Computed values

## LuSb2O4I in P4/mmm
r²SCAN results
n(Lu 5d) per atom summed over filled states: 1.1
occupied Lu 5d band centre relative to the VBM: -4.75 eV
n(Lu 4f) per atom summed over filled states: 14
occupied Lu 4f band centre relative to the VBM: -3.62 eV
n(Sb 5s) per atom summed over filled states: 1.7
occupied Sb 5s band centre relative to the VBM: -7.22 eV